Simulation summary

orthorhombic Bi(CO3)(OH) in P212121, No. 19 | HSE06 | formation energy: -1.28 eV per atom
orthorhombic Ni-Zn compound Ni3Zn5 in Cmmm, No. 65 | r²SCAN | share of sunlight that a flat surface absorbs: 36 % | plasmonic quality −ε1/ε2 at 633 nm: 0.48 | reflectance at 633 nm: 55 % | transmittance of daylight through a film 10 nm thick: 40 % | contrast of the reflectance between polarisations at 633 nm: 19 points | mean ε2 of the transitions between bands from 800 to 2500 nm: 24.4